Simulation summary

| Crystal | Symmetry | Functional | Remark | Result |
|---|---|---|---|---|
| NaAlP2S6 | Fdd2 | DFT (r2SCAN) | signs depend on the cell's orientation | electronic contribution to the Pockels coefficient r13 0.76 pm/V; electronic contribution to the Pockels coefficient r33 -0.64 pm/V; electronic contribution to the Pockels coefficient r23 -0.17 pm/V; electronic contribution to the Pockels coefficient r51 0.56 pm/V; electronic contribution to the Pockels coefficient r42 -0.14 pm/V |
| Na2ThF6 | P321 | DFT (r2SCAN) | signs depend on the cell's orientation | electronic contribution to the Pockels coefficient r11 0.30 pm/V; electronic contribution to the Pockels coefficient r41 0.00 pm/V |
| HgBeS₂ | I-42d, #122 | DFT (r2SCAN) | signs depend on the cell's orientation | electronic contribution to the Pockels coefficient r63 -2.24 pm/V; electronic contribution to the Pockels coefficient r41 -2.53 pm/V |
| CdInPSe | R3m, #160 | r2SCAN and r2SCAN+rVV10 | signs depend on the cell's orientation | electronic contribution to the Pockels coefficient r33 -4.42 pm/V; electronic contribution to the Pockels coefficient r22 2.84 pm/V; electronic contribution to the Pockels coefficient r51 1.90 pm/V; electronic contribution to the Pockels coefficient r13 1.87 pm/V |
| HfPtSn | F-43m, #216 | DFT (r2SCAN) | signs depend on the cell's orientation | electronic contribution to the Pockels coefficient r41 1.27 pm/V |
| ZnGaON | Pca2₁, #29 | DFT (r2SCAN) | signs depend on the cell's orientation | electronic contribution to the Pockels coefficient r33 0.61 pm/V; electronic contribution to the Pockels coefficient r13 -0.18 pm/V; electronic contribution to the Pockels coefficient r23 -0.13 pm/V; electronic contribution to the Pockels coefficient r51 -0.17 pm/V; electronic contribution to the Pockels coefficient r42 -0.12 pm/V |
| Ba₂S₃ | I4₁md, #109 | r2SCAN and r2SCAN+rVV10 | signs depend on the cell's orientation | electronic contribution to the Pockels coefficient r33 -4.02 pm/V; electronic contribution to the Pockels coefficient r51 -0.37 pm/V; electronic contribution to the Pockels coefficient r13 -0.35 pm/V |
| AuSiAs | C2, #5 | DFT (r2SCAN) | signs depend on the cell's orientation | electronic contribution to the Pockels coefficient r32 2.31 pm/V; electronic contribution to the Pockels coefficient r43 2.01 pm/V; electronic contribution to the Pockels coefficient r12 -1.66 pm/V; electronic contribution to the Pockels coefficient r61 -1.16 pm/V; electronic contribution to the Pockels coefficient r41 -0.55 pm/V; electronic contribution to the Pockels coefficient r63 0.26 pm/V |
| sulvanite-type Cu₃TaSe₄ | - | DFT (r2SCAN) | signs depend on the cell's orientation | electronic contribution to the Pockels coefficient r41 0.81 pm/V |
| HfZrGe₂O₈ | I-4m2, #119 | DFT (r2SCAN) | signs depend on the cell's orientation | electronic contribution to the Pockels coefficient r51 0.01 pm/V; electronic contribution to the Pockels coefficient r13 0.01 pm/V |
| COS | R3m | r2SCAN and r2SCAN+rVV10 | signs depend on the cell's orientation | electronic contribution to the Pockels coefficient r51 -0.35 pm/V; electronic contribution to the Pockels coefficient r13 -0.55 pm/V; electronic contribution to the Pockels coefficient r22 -0.48 pm/V; electronic contribution to the Pockels coefficient r33 0.12 pm/V |
| KNdSiS4 | P21 | r2SCAN and r2SCAN+rVV10 | signs depend on the cell's orientation | electronic contribution to the Pockels coefficient r22 -0.53 pm/V; electronic contribution to the Pockels coefficient r32 0.42 pm/V; electronic contribution to the Pockels coefficient r12 0.30 pm/V; electronic contribution to the Pockels coefficient r52 -0.10 pm/V; electronic contribution to the Pockels coefficient r43 0.35 pm/V; electronic contribution to the Pockels coefficient r61 0.32 pm/V |
| Y₂MgS₄ | Cmc2₁, #36 | DFT (r2SCAN) | signs depend on the cell's orientation | electronic contribution to the Pockels coefficient r13 -0.69 pm/V; electronic contribution to the Pockels coefficient r33 0.18 pm/V; electronic contribution to the Pockels coefficient r51 -0.73 pm/V; electronic contribution to the Pockels coefficient r42 0.13 pm/V; electronic contribution to the Pockels coefficient r23 0.13 pm/V |
| AgIn₄AlSe₈ | P-42m, #111 | r2SCAN and r2SCAN+rVV10 | signs depend on the cell's orientation | electronic contribution to the Pockels coefficient r41 3.29 pm/V; electronic contribution to the Pockels coefficient r63 3.25 pm/V |
| åkermanite (Ca₂MgSi₂O₇) | - | DFT (r2SCAN) | signs depend on the cell's orientation | electronic contribution to the Pockels coefficient r41 -0.04 pm/V; electronic contribution to the Pockels coefficient r63 -0.04 pm/V |
| ZnIn₂Te₄ | P-42m, #111 | r2SCAN and r2SCAN+rVV10 | signs depend on the cell's orientation | electronic contribution to the Pockels coefficient r41 -5.15 pm/V; electronic contribution to the Pockels coefficient r63 -5.21 pm/V |
| RhSF | P3m1, #156 | r2SCAN and r2SCAN+rVV10 | signs depend on the cell's orientation | electronic contribution to the Pockels coefficient r22 -1.91 pm/V; electronic contribution to the Pockels coefficient r51 -2.36 pm/V; electronic contribution to the Pockels coefficient r13 -0.86 pm/V; electronic contribution to the Pockels coefficient r33 4.76 pm/V |
| CaAg₂TiS₄ | I-42m, #121 | DFT (r2SCAN) | signs depend on the cell's orientation | electronic contribution to the Pockels coefficient r41 3.97 pm/V; electronic contribution to the Pockels coefficient r63 4.34 pm/V |
| zinc-blende ZnSe | F-43m | DFT (r2SCAN) | signs depend on the cell's orientation | electronic contribution to the Pockels coefficient r41 -2.27 pm/V |
| Zn₇P₁₀ | Fdd2, #43 | DFT (r2SCAN) | signs depend on the cell's orientation | electronic contribution to the Pockels coefficient r13 -0.12 pm/V; electronic contribution to the Pockels coefficient r51 -0.12 pm/V; electronic contribution to the Pockels coefficient r23 0.11 pm/V; electronic contribution to the Pockels coefficient r33 -0.25 pm/V; electronic contribution to the Pockels coefficient r42 0.11 pm/V |
| CaB₂C₆ | Fmm2, #42 | DFT (r2SCAN) | signs depend on the cell's orientation | electronic contribution to the Pockels coefficient r33 13.3 pm/V; electronic contribution to the Pockels coefficient r51 -11.2 pm/V; electronic contribution to the Pockels coefficient r13 -10.3 pm/V; electronic contribution to the Pockels coefficient r23 1.34 pm/V; electronic contribution to the Pockels coefficient r42 0.37 pm/V |
| MgCd4S5 | I-4 | r2SCAN and r2SCAN+rVV10 | signs depend on the cell's orientation | electronic contribution to the Pockels coefficient r41 -1.33 pm/V; electronic contribution to the Pockels coefficient r63 -1.33 pm/V; electronic contribution to the Pockels coefficient r51 -0.99 pm/V; electronic contribution to the Pockels coefficient r13 -0.99 pm/V |
| Be₂SnSiAs₄ | I-4, #82 | DFT (r2SCAN) | signs depend on the cell's orientation | electronic contribution to the Pockels coefficient r63 -1.31 pm/V; electronic contribution to the Pockels coefficient r41 -1.36 pm/V; electronic contribution to the Pockels coefficient r51 0.29 pm/V; electronic contribution to the Pockels coefficient r13 0.28 pm/V |
| BaZn(BO₃)F | P-6, #174 | DFT (r2SCAN) | signs depend on the cell's orientation | electronic contribution to the Pockels coefficient r11 -0.84 pm/V; electronic contribution to the Pockels coefficient r22 -0.38 pm/V |